Computed values

When C4H7N3O2S (space group P2/c, No. 13) is calculated with HSE, the computed bandgap energy is 4.19 eV. When Tl3Ce3US8 (space group R-3m, No. 166) is calculated with HSE, the computed bandgap energy is 2.30 eV. We ran r²SCAN on Mg2Au2Al (space group P4/mbm) and found that its V_zz at the Mg nucleus is 1.12 ×10²¹ V/m², its η_Q(Mg) is 0.35, its absolute value of eQV_zz/h at the magnesium nucleus is 5.38 MHz, its maximum magnesium nuclear quadrupole resonance (NQR) frequency is 1.58 MHz, its V_zz at the Al nucleus is 3.74 ×10²¹ V/m² and its η_Q(Al) is 0.00. We ran HSE on GdY2N3 (space group P-3m1, No. 164) and found that its computed E_g (direct) is 1.17 eV. We ran r²SCAN+rVV10 on RbKMoS4 (space group P21/m, No. 11) and found that its E(VB) − E(VB−1) is 0.00 eV. We ran r²SCAN on Ti2NbGa3 (space group Cmmm, No. 65) and found that its interband part of Im ε(ω) at a photon energy of 0.5 eV is 53, its interband part of Im ε(ω) at a photon energy of 0.75 eV is 39, its interband part of Im ε(ω) at a photon energy of 1 eV is 32, its interband part of Im ε(ω) at a photon energy of 1.25 eV is 24, its interband part of Im ε(ω) at a photon energy of 1.5 eV is 19 and its interband part of Im ε(ω) at a photon energy of 2 eV is 17. We ran r²SCAN+U on Tl2MgCoF6 (space group Fm-3m) and found that its Curie-Weiss temperature θ_CW is -3.3 K. We ran HSE on Ni2FeAsO6 (space group R3, No. 146) and found that its magnitude of the largest Fe magnetic moment within atomic spheres is 3.97 μ_B, its magnitude of the largest Ni magnetic moment within atomic spheres is 1.71 μ_B and its magnitude of the largest O magnetic moment within atomic spheres is 0.13 μ_B.